Within r2SCAN, F on Se's site in zinc-blende ZnSe (F-43m) (charge +1, F relaxed off the site) is found to have a F off-site displacement Δr of 0.62 Å.